Within r2SCAN+rVV10, V6AlSn intermetallic (space group Amm2, #38) is found to have a DOS near EF (about ±0.2 eV) of 0.780 states/eV per atom.
Within LDA, Mg3Pt2Cu intermetallic (space group Cmmm, #65) is found to have a DOS near EF (about ±0.2 eV) of 0.338 states/eV per atom.
Within mBEEF, Ta2Mn (space group I4/mmm) is found to have a DOS near EF (about ±0.2 eV) of 0.365 states/eV per atom and a ⟨vF⟩ of 6.695 10⁵ m/s.
Within r2SCAN+rVV10, FeGa intermetallic (space group Cmcm, #63) (remark: not the ground state) is found to have a DOS near EF (about ±0.2 eV) of 0.424 states/eV per atom, a ⟨vF⟩ of 4.835 10⁵ m/s, a spin polarization near the Fermi level of -38.05 % and a largest on-site spin moment of 2.520 Bohr magnetons.
TiIrGeSi (space group P4mm, #99) (cell parameters taken from RuIrGeSi) was studied in HSE06, where its DOS near EF (about ±0.2 eV) equals 0.333 states/eV per atom and its ⟨vF⟩ equals 5.233 10⁵ m/s.
Within WC, La2N (space group P-3m1) is found to have a DOS near EF (about ±0.2 eV) of 0.839 states/eV per atom and a ⟨vF⟩ of 3.486 10⁵ m/s.
Hf2ZnIn intermetallic (space group P4/mmm, #123) was studied in r²SCAN, where its DOS near EF (about ±0.2 eV) equals 0.778 states/eV per atom, its ⟨vF⟩ equals 3.401 10⁵ m/s, its intraband plasma frequency ωp (isotropic average) equals 4.124 eV, its free-carrier plasma energy in the ab plane equals 4.591 eV, its ρ × λ (directional average) equals 12.79 10⁻¹⁶ Ω m² and its in-plane ρ0 × λ (⊥ c) equals 10.81 10⁻¹⁶ Ω m².
MnAu2Ga intermetallic (space group Fm-3m, #225) (cell parameters taken from MnCu2Ga) was studied in WC, where its DOS near EF (about ±0.2 eV) equals 0.343 states/eV per atom, its ⟨vF⟩ equals 8.016 10⁵ m/s, its spin polarization near the Fermi level equals -12.53 % and its largest on-site spin moment equals 3.216 Bohr magnetons.
magnesium gold nitride (Mg3AuN) (space group Pm-3m, #221) was studied in r2SCAN+SOC, where its DOS near EF (about ±0.2 eV) equals 0.245 states/eV per atom.
Au3AgZn2 intermetallic (space group P4/mmm, #123) was studied in r²SCAN, where its DOS near EF (about ±0.2 eV) equals 0.248 states/eV per atom.
SrSi2 (strontium disilicide) (space group P63/mmc, #194) was studied in PBEsol, where its DOS near EF (about ±0.2 eV) equals 0.387 states/eV per atom, its isotropic shear modulus μ (Hill approximation) equals 27.56 GPa, its VRH Young's modulus equals 71.56 GPa, its intraband plasma frequency ωp (isotropic average) equals 4.720 eV, its free-carrier plasma energy in the ab plane equals 5.184 eV and its ρ × λ (directional average) equals 16.49 10⁻¹⁶ Ω m².
Within WC, CdZrAg intermetallic (space group P63/mmc, #194) is found to have a DOS near EF (about ±0.2 eV) of 0.475 states/eV per atom.